First-principles data

At the GGA-PBE level, NbBi2Li4SbO12 in Imm2 shows an average distance between Sb and its 5 nearest neighbours of 1.990 angstrom.
According to r²SCAN, Cd3Nb2Sb2P2 in Cmm2 has an average distance between Sb and its 5 nearest neighbours of 2.815 angstrom.